Calculated properties

- tetragonal LaC2 [I4/mmm]: PBE (remark: doubtful: it includes the strain energy of another functional's geometry) E_form -0.2 eV/atom [expt.: formation enthalpy = -17 kcal/mol (298 K)]
- monoclinic HfPtS2Se2 [C2/m, #12]: PBE+D3(BJ) E_form -0.9 eV/atom
- monoclinic CdInS2Cl [P2/m, #10]: r2SCAN (remark: doubtful: it includes the strain energy of another functional's geometry) E_form -0.8 eV/atom
- trigonal GaB5N5Sb [P3m1, #156]: PET-OMat-S (machine-learned potential) (remark: doubtful: it includes the strain energy of another functional's geometry) E_form -0.1 eV/atom
- monoclinic WMoO6 [P2_1, #4]: r2SCAN (remark: doubtful: it includes the strain energy of another functional's geometry) E_form -2.2 eV/atom
- monoclinic Sr2SeSO6 [Pm, #6]: SevenNet-l3i5 (machine-learned potential) E_form -2.0 eV/atom
- monoclinic Hf2Zr3VN6 [C2, #5]: r2SCAN E_form -1.8 eV/atom
- orthorhombic NdFe2Co2Ge2 [Pnnm, #58]: PBE E_form -0.3 eV/atom
- monoclinic InAl3N4 [Pm, #6]: PBE E_form -1.0 eV/atom
- GeSi7C8 [Cm]: r2SCAN E_form -0.3 eV/atom
- monoclinic InGaAlAs3 [Cm, #8]: PBEsol E_form -0.3 eV/atom
- rhombohedral LaLuO3 [R-3c, #167]: r2SCAN E_form -3.8 eV/atom